Simulation summary

Sc3HgO (Pm-3m) was studied in r2SCAN+rVV10, where its total magnetic moment per atom equals 0.0 Bohr magnetons per atom.
Within r2SCAN, ThTl4Te4 (No. 12) is found to have a total magnetic moment per atom of 0.0 Bohr magnetons per atom.
Within r2SCAN, Sr3Ni3Si7 (Amm2) is found to have a total magnetic moment per atom of 0.0 Bohr magnetons per atom.
Within r2SCAN+rVV10, Cd4Te3S (No. 25) is found to have a total magnetic moment per atom of 0.0 Bohr magnetons per atom.
Fe5Ti (No. 216) was studied in r2SCAN, where its total magnetic moment per atom equals 1.9 Bohr magnetons per atom.
Within r2SCAN+rVV10, Cu3RbTe2 (No. 12) is found to have a total magnetic moment per atom of 0.0 Bohr magnetons per atom.
PbFCl-type barium fluoride iodide was studied in r2SCAN, where its total magnetic moment per atom equals 0.0 Bohr magnetons per atom.
Ag3MgCa2 (No. 194) was studied in r2SCAN, where its total magnetic moment per atom equals 0.0 Bohr magnetons per atom.
Ti5YN4 (No. 12) was studied in r2SCAN, where its total magnetic moment per atom equals 0.0 Bohr magnetons per atom.
Within r2SCAN, Ga5ZnO8 (No. 216) is found to have a total magnetic moment per atom of 0.0 Bohr magnetons per atom.
KLi3FeC6O12 (No. 167) was studied in r2SCAN+U (remark: the magnetic order is undecided), where its total magnetic moment per atom equals 0.2 Bohr magnetons per atom.
Dy4As3S (No. 139) was studied in r2SCAN (remark: 4f moments left out), where its total magnetic moment per atom equals 0.0 Bohr magnetons per atom.
Within r2SCAN, Al5FeMn4 (No. 83) is found to have a total magnetic moment per atom of 0.0 Bohr magnetons per atom.
Within r2SCAN, Ru3FeO8 (No. 71) is found to have a total magnetic moment per atom of 0.2 Bohr magnetons per atom.
Within r2SCAN, Sc7MoB24O48 (P1) (remark: the magnetic order is undecided) is found to have a total magnetic moment per atom of 0.0 Bohr magnetons per atom.
Within r2SCAN+D4, Gd2SeBr2 (No. 166) is found to have a total magnetic moment per atom of 0.0 Bohr magnetons per atom.